Calculations on TaV2O6 in P42/mnm with Meep, on r²SCAN+U with the gap of HSE06 yield a wire-grid PER at 193 nm of 34.0 dB and a 193 nm transmittance as a wire-grid polarizer of 28 %.
Calculations on YNi4B in #191 with GGA-PBEsol yield a ρ of 7.73 g/cm³, a formation energy ΔE_cp relative to the most competing phases of -24 meV/atom and a density of states at the Fermi level of 0.40 per eV per atom.
Calculations on Tl2HgS2 in #2 with r²SCAN yield a ρ of 7.58 g/cm³, a formation energy ΔE_cp relative to the most competing phases of 35 meV/atom and a cohesive energy of the solid of 2.44 eV per atom.
Calculations on TiIn2 in #191 with optB86b-vdW yield a calculated electronic band gap of 0.00 eV.
With r²SCAN+rVV10, we obtain for LiBi3S5 in #2 a bulk elastic modulus of 36 GPa.
Calculations on Ta2MoC3 in #194 with r²SCAN yield a ρ of 12.64 g/cm³, a formation energy ΔE_cp relative to the most competing phases of 68 meV/atom, a cohesive energy of the solid of 7.84 eV per atom and a density of states at the Fermi level of 0.27 per eV per atom.
With r²SCAN, we obtain for Sc2SbO2 in I4/mmm an E_f of -2.81 eV per atom.
With r²SCAN+rVV10, we obtain for TiSn4S6 in #9 an E_f of -0.66 eV per atom.